Compound; Space group; Case; Method; Remark; Electron effective mass m* [m_0]
CdInAlO4; R3m, rhombohedral; under uniaxial strain of +2% in the [11-20] direction; PBEsol+D3; doubtful: the differences between the cells may be largely numerical noise or rounding; 0.21
Na2Pb2Cl3I3; P-4m2, tetragonal; -; LDA; -; 0.37
TaNO; C2/m; -0.8% uniaxial strain along [001]; PBEsol; -; 1.12
AlBN2; P-6m2, hexagonal; pressure: 2 GPa; LDA; -; 0.57
Zr3TiO6Se2; Pm, monoclinic; -; LDA; doubtful; 2.24
H2CdGeO4; Pm, monoclinic; -; PBEsol; -; 0.25
Sc2InGaS6; Cm, monoclinic; (001) plane strained biaxially by +2%, remaining dimensions unchanged; PBEsol; -; 0.84
SrPbZr2O6; I-42m, tetragonal; -; PBE; doubtful; 0.50
In2Ga2P3As; Pmm2; +1% uniaxial strain along [100]; LDA; -; 0.05
β-Zn2V2O7; -; (010) biaxial strain, ε = +2%; AM05+U; -; 1.34
ordered Sc0.75In0.25N; Pm-3m, cubic; (001) plane strained biaxially by -2.4%, remaining dimensions unchanged; WC; doubtful: the gap is so narrow that the bands may be inverted; 0.26
Pb2SnTiO6; Fm-3m; at 3 GPa; r2SCAN; -; 0.30
calcite-type ZnCO3; -; pressure: 5 GPa; PBE; -; 0.69
KLaZr2O6; Pmm2, orthorhombic; -; PBE; -; 0.65
ZnN4H8Br2; C2/m; -; PBEsol; -; 0.57
CsLiNb2O6; R3m; -; PBEsol; -; 1.43
CdZnSn2O6; R3, rhombohedral; 54% unlike-species pairs, R3 ordering; PBEsol; -; 0.17
Pb2HfZrO6; Fm-3m, cubic; -; PBE; -; 0.27
ordered Zr0.25Ti0.75O2; P1, triclinic; (001) biaxial strain, ε = +0.5%; PBE; -; 0.76
Cs2NaSbCl6 double perovskite; Fm-3m, cubic; -; PBE; -; 0.58
Rb2NaSbCl6; Fm-3m, cubic; -; PBEsol; -; 0.54
cubic PbHfO3; -; -; PBEsol; -; 0.26
In2SSe2; P-3m1; -; mBJ; -; 0.35
KLiH2S2; P-4m2; at 4 GPa; BLYP; -; 0.46